crystal  symmetry  case  theory  direction-averaged surface stress (tensile positive) [N/m]
monoclinic As2BaGa2(100) surface  P2_1/c, no. 14  top layer Ba, then As  r2SCAN+rVV10  0.3
HgZn3Se4  Pmn21  (110) surface, ending in Se over Zn and Se  r2SCAN+rVV10  0.3
orthorhombic Ba2O3Pd(101) surface  Immm, no. 71  top layer Ba, then O  DFT (r2SCAN)  1.1
orthorhombic MnSbSn(001) surface  Fmmm, no. 69  top layer a half-occupied layer of Sn, then Sb  DFT (r2SCAN)  1.1
monoclinic C2H3CuN4S(001) surface  P2_1/c, no. 14  top layer a half-occupied layer of N, then H  r2SCAN+rVV10  0.1
L12 Co3V(110) surface  -  top layer a half-occupied layer of Co, then VCo  DFT (r2SCAN)  0.8
D019 Mg3Sn(10-11) surface  -  top layer 2 Mg, then MgSn  DFT (r2SCAN)  1.2
CaCu2P2  I4/mmm  (101) surface, ending in P over Cu  DFT (r2SCAN)  2.0
monoclinic RbVO2(SeO4)·3H2O(10-1) surface  P2_1, no. 4  top layer a half-occupied layer of Rb2O2, then H  DFT (r2SCAN)  0.1
Zn2HfO4  C2/m  (100) surface, ending in Zn over O  DFT (r2SCAN)  -0.1
orthorhombic N4Ta2Y(130) surface  Cmcm, no. 63  top layer YN, then 2 N  DFT (r2SCAN)  2.9
tetragonal As2BaNi2(101) surface  -  top layer As, then Ni  DFT (r2SCAN)  1.3
monoclinic Ba4Br2Si3(10-1) surface  P2_1/c, no. 14  top layer Ba, then Ba and Br  r2SCAN+rVV10  0.3
triclinic Cu6La4MnS10(001) surface  P-1, no. 2  top layer a half-occupied layer of S, then Cu  DFT (r2SCAN)  0.0
orthorhombic BNa2O5U(100) surface  Cmcm, no. 63  top layer Na (out of NaO), then O (out of NaO) and UO3B  r2SCAN+U  0.3
cubic GeMnRu2(111) surface  Fm-3m, no. 225  top layer a half-occupied layer of Ge, then Ru  DFT (r2SCAN)  1.2
rhombohedral KPt2S3(0001) surface  R-3m, no. 166  top layer K, then 3 S  DFT (r2SCAN)  0.2
orthorhombic AsS4Sc5(001) surface  Immm, no. 71  top layer a half-occupied layer of ScAs, then ScS  DFT (r2SCAN)  1.5
BiNiSe  P213  (201) surface, ending in Ni over BiSe2  DFT (r2SCAN)  0.3
triclinic AgCoF6(12-1) surface  P-1, no. 2  top layer 0.5 F (out of AgCoF2), then 0.5 F (out of 2 F), 0.5 F (out of 2 F), a half-occupied layer of AgCoF2, 1.5 F (out of 2 F), 1.5 F (out of 2 F), AgCoF1.5 (out of AgCoF2) and 2 F  r2SCAN+U+rVV10  0.0
YTi2O5  Pmmn  (021) surface, ending in O (out of TiO) over O, Ti (out of TiO) and O  DFT (r2SCAN)  0.3
hexagonal diamond Si  P63/mmc  (0001) surface, ending in Si over Si  DFT (r2SCAN)  -0.8
tetragonal CSi3(100) surface  P-4m2, no. 115  top layer a half-occupied layer of SiC, then 2 Si  DFT (r2SCAN)  3.8
Ba2Pt2Ag  Immm  (001) surface, ending in Ba over Pt2Ag  DFT (r2SCAN)  2.1